RPBE gives a single Au atom adsorbed on Pt(111) at a biaxial strain of −3% (remark: not checked against measurements; the adatom is partly embedded, or the surface buckles under it; probably depends on the cell's size) a ΔE_hop, easy direction of 0.124 eV.